First-principles data

According to DFT-HSE06, Te2SeSO8 (Cm) has an energy relative to the composition-weighted average of TeSeO$_4$ and TeSO$_4$ in their Ima2 forms of -0.486 meV/atom.